r2SCAN predicts that TiAl (P4/mmm) (on the lattice of MnAl) has a density of states within about 0.2 eV of the Fermi level of 0.729 states/eV per atom and a mean Fermi velocity of 4.382 10⁵ m/s.